First-principles data

| Formula | System | Method | Remark | ε(+5/+4) − E_VBM, a-InGaZnO₄ [eV] |
|---|---|---|---|---|
| C on O's site with added H near the interface of amorphous SiO2 on amorphous InGaZnO4 | 4.0 Å into the amorphous InGaZnO4 from interface 1 | TASK | one site in one model; one charge is only metastable; the passivant doesn't stay bonded at the defect; includes a wider rearrangement of the stack; an unsure charge correction; its depth differs with its charge; the same calculation in HSE06 missed its lab check | 4.76 |